| Compound | Space group | Case | Method | Result |
|---|---|---|---|---|
| calcium carbonate-IIIb(100) | - | 8.7 Å thick film | r²SCAN | ionization energy 5.9 eV |
| Cd1 Se4 Sn3(10-10) | R-3m, No. 166 | 4.8 Å thick film | LDA | ionization energy 4.8 eV |
| MnCu2Al Heusler alloy | - | Si_Al defect, 25% Si substitution | r²SCAN+rVV10 | average DOS within approximately ±0.4 eV of the Fermi level 0.285 states/eV per atom; cell spin magnetic moment 15.09 μ_B; largest on-site spin moment 3.876 μ_B |
| Co1 Si2 Zr2(010) | C2/m, No. 12 | 3.8 Å thick film | PET-OMat-S (machine-learned potential) | specific surface energy 2.2 J m-2 |
| In1 Ta3 | Pm-3n, No. 223 | neutral Va_Ta defect, 32-atom simulation cell | r²SCAN | mean radial shift ⟨Δr⟩ of the defect's first neighbours (negative if inward) 0.019 angstrom; maximum displacement of a host atom from its unrelaxed position 0.114 angstrom |
| Ba3 N2 Ni1 O1 | P4/mmm, No. 123 | neutral Va_Ba defect (6-fold site), 28-atom simulation cell | r²SCAN | cell spin magnetic moment 6 μ_B; largest on-site spin moment 1.006 μ_B |
| Al1 B2 Rh5 Sc2 | P4/mbm, No. 127 | neutral Rh_Al defect, vs. pure elements, 40 atoms/cell | r²SCAN | energy of formation 3.3 eV |
| Mo1 Ni1 Ti4 | P4/mmm, No. 123 | - | N12 | average DOS within approximately ±0.4 eV of the Fermi level 1.460 states/eV per atom |